First-principles data

At the r2SCAN meta-GGA level, interstitial Zn near the amorphous-SiO2-on-amorphous-InGaZnO4 interface (model 2) (6.6 Å into the amorphous InGaZnO4 from interface 2, bonded to 4 O at charge +2) (remark: one site in one model; shallow levels aren't counted; includes a wider rearrangement of the stack; the defect moves or rebonds away from this site) shows a stable charge state across the a-InGaZnO4 band gap of 2 e.
At the r2SCAN meta-GGA level, substitutional carbon (C_O) with additional fluorine near the a-HfO2/a-InGaZnO4 heterointerface (distance from interface 1 into the amorphous InGaZnO4: 3.1 Å) (remark: one site in one model; shallow levels aren't counted; includes a wider rearrangement of the stack) shows a stable charge state across the a-InGaZnO4 band gap of 5 e.
At the HSE06 hybrid DFT level, C_O near the a-Al2O3/a-InGaZnO4 interface (distance from interface 1 into the amorphous InGaZnO4: 6.9 Å) (remark: one site in one model; shallow levels aren't counted; includes a wider rearrangement of the stack) shows a stable charge state across the a-InGaZnO4 band gap of 6 e.